First-principles data

| crystal | symmetry | system | functional | remark | result |
|---|---|---|---|---|---|
| interstitial H in the Rh(100) subsurface | - | H in its lowest-energy position at depths up to 2.15 Å, 1.7 atoms nm⁻² | rev-vdW-DF2 | - | z(H) − z(top atoms of clean surface) -1.70 Å; d_min(H–Rh) 1.79 Å; net Bader charge of H -0.04 e |
| SiC | P63mc, hexagonal | Bi on Si's site at the single Shockley stacking fault (3,1) on (0001), polytype 4H, Zhdanov numbers along the outward normal of the Si face, net charge +1 | r2SCAN (VASP) | not checked against measurements; uncertain by about 0.005 eV from the potential step across the fault | segregation energy (on the site nearest the fault plane, negative if bound, from the bulk's hexagonal site, from the side of the polar fault on which the guest's energy is lower) 0.082 eV; segregation energy (on the lowest site near the fault, negative if bound, from the bulk's hexagonal site, from the side of the polar fault on which the guest's energy is lower) 0.072 eV |
| gas-phase abstraction TiCpCl3 + CH3 → TiCpCl2 + CH3Cl | - | - | ωB97X-D3(BJ) | - | ΔS‡(298 K, 1 bar) relative to separated reactants on the doublet surface -138.9 J/(mol K); ZPE(TS) − ΣZPE(isolated reactants) for the doublet path 9.2 kJ/mol |
| electron-induced dipolar dissociation of gaseous SiH3OO into O⁻ and rearranged SiH3O⁺ | - | parent molecule: silylperoxyl radical | ωB97M-V//ωB97X-D3(BJ) | not checked against measurements | 0 K thermochemical limit for the reaction 7.36 eV |
| IrF3 on Al/Ir-terminated IrAl(110) | - | - | r2SCAN+rVV10//rev-vdW-DF2 | the same calculation in rev-vdW-DF2 missed its lab check | adsorbate binding energy (negative = attractive) -5.52 eV; formation energy relative to Ir(s), HF(g) and H2(g) -0.04 eV |
| gas-phase dissociative ionization e⁻ + Li(MeCp) → Li⁺ + MeCp + 2 e⁻ | - | - | PBE0-D3(BJ)//ωB97X-D3(BJ) | not checked against measurements | 0 K thermochemical limit for the reaction 8.92 eV |
| TiI4 adsorbed on bare C54-TiSi2(001) | - | coverage 0.64 per nm², intact | r2SCAN+rVV10 | partly dissociated, with a bond stretched by over 18%; the thin slab distorts; the surface is metastable, as it has a lower form | deformation energy of the substrate 0.43 eV; deformation energy of the adsorbate 3.51 eV; ΔE_int of the deformed adsorbate and slab -9.34 eV; change in nonlocal dispersion energy on adsorption -0.86 eV; zero-point vibrational energy difference upon adsorption 0.01 eV; highest harmonic wavenumber of the adsorbate 417 cm^-1 |
| HfSiO4 | I41/amd | vacancy of Si, charge +1, spin 3/2, about Cs symmetry, nucleus: Si with 5 O at 1.65 to 1.78 Å, part of the defect, 3.28 Å from the atom with the most spin | hybrid DFT (HSE06) | this charge is never the stable one; a lower, rearranged state exists; the state is in doubt; the ground state is unsure; the isotropic part lacks core polarization | ²⁹Si principal hyperfine coupling constant (smallest in magnitude) 8.43 MHz; middle principal silicon-29 HFC value by magnitude 8.86 MHz; silicon-29 hyperfine interaction along the principal axis of strongest coupling 9.07 MHz |
| a perfect crystal of fcc Ir | - | pulled normal to (111) at 0 K with the lateral lattice held and no shear, in its smallest cell, which allows no slip, tension positive | RPBE | - | normal component of stress at 18% extension 47.1 GPa; normal component of stress at 18.75% extension 46.9 GPa; normal component of stress at 19.5% extension 46.7 GPa; normal component of stress at 21% extension 46.0 GPa; normal component of stress at 24% extension 43.9 GPa; normal component of stress at 27% extension 41.0 GPa |
| gas-phase reaction MoOF4 + SiCl(OSiH3)3 → MoOClF3 + SiF(OSiH3)3 | - | second reactant: a molecular model of a chloride; surface modeled: silica | transition-state theory with Eckart tunneling on PW6B95-D3(BJ)//ωB97X-D3(BJ) | not checked against measurements | log10 of the high-pressure-limit rate constant (cm³ molecule⁻¹ s⁻¹) at 100 °C -24.3; log10 of the high-pressure-limit rate constant (cm³ molecule⁻¹ s⁻¹) at 200 °C -22.6; log10 of the high-pressure-limit rate constant (cm³ molecule⁻¹ s⁻¹) at 300 °C -21.5; log10 of the high-pressure-limit rate constant (cm³ molecule⁻¹ s⁻¹) at 400 °C -20.6 |
| an antiparallel bilayer of PtSe2 on HfS2 in AbC AcB stacking | - | sites lettered from the bottom, anions in capitals, strained to a common lattice | HSE06 on r2SCAN+rVV10 geometries | not checked against measurements | vacuum-aligned VBM at Γ (upper-side vacuum) -6.017 eV; fraction of the VBM state localized on layer 1 from the bottom 0.00 %; fraction of the VBM state localized on layer 2 from the bottom 100 %; conduction band edge at M with respect to the vacuum level above the slab -4.941 eV; contribution of layer 1 from the bottom to the conduction band minimum 100 %; contribution of layer 2 from the bottom to the conduction band minimum 0.00 % |
| amorphous ternary oxide containing indium and gallium in a mole ratio of 1 to 1 | - | Ga atom (bonded to 4 O; 3.78 Å from the defect) at interstitial H (charge +1; as a hydroxyl; nearest metals In at 2.7 Å, Ga at 2.7 Å, In at 2.7 Å, Ga at 2.8 Å and In at 2.9 Å) | LAK on r2SCAN geometries | such values missed their lab check; a learned potential made the glass; includes a lasting rearrangement of the glass | ⁷¹Ga quadrupole coupling constant (C_Q) 8.0 MHz |
| amorphous In-Ga-Zn-O (In:Ga:Zn = 4:1:1) | - | O atom (neighbours Ga at 1.85 Å (which has 4 O), In at 2.16 Å (6 O), In at 2.16 Å (5 O); 2.09 Å from the defect) at an O vacancy (charge +2; the missing O was bonded to 2 In and 1 Ga; nearest metals In at 2.1 Å, In at 2.2 Å, Ga at 2.2 Å, In at 3.2 Å and In at 3.9 Å), broadening = 1 eV, energy calibrated to expt. ZnO peak | r2SCAN with a full core hole | not checked against measurements; a learned potential made the glass | peak absorption cross section at the oxygen K edge (1st peak out of 4) 1.41 Mb; maximum cross-section σ_max of O K-edge absorption peak 2 of 4 0.65 Mb; O K-edge absorption cross section at the 3rd of 4 peaks 0.65 Mb; peak absorption cross section σ_peak at the oxygen K edge (4th peak out of 4) 0.36 Mb |
| SrZnSb2 | Pnma | r2SCAN structure, axes b < c < a | hybrid DFT (HSE06) | without dispersion, so weakly bound layers or chains may lie too far apart; its Fermi surface is small, so slight doping could change this greatly | G/A (ballistic) across (001) 0.0178 ×10¹⁵ S/m²; G/A (ballistic) across (100) 0.0158 ×10¹⁵ S/m²; G/A (ballistic) across (010) 0.0181 ×10¹⁵ S/m²; G/A (ballistic) across (110) 0.0180 ×10¹⁵ S/m²; G/A (ballistic) across (101) 0.0177 ×10¹⁵ S/m²; G/A (ballistic) across (011) 0.0185 ×10¹⁵ S/m² |
| wurtzite Al0.83Sc0.17N with compensating vacancies on 2.08% of the cation sites and compensating vacancies on 2.08% of the N sites | - | stress-free, one quasi-random Al39Sc8N47 cell | DFT (LDA) | the same calculation in r2SCAN+rVV10 missed its lab check | electromechanical coupling coefficient k_t² 17.5 % |
| gas-phase dissociation Mo(tBu)Cl5⁻ (rearranged) → MoCl5⁻ + tBu | - | - | ωB97M-V//ωB97X-D3(BJ) | not checked against measurements; far from the other functionals; spin-contaminated; lacks the spin-orbit correction | ΔE_diss(0 K) 0.28 eV |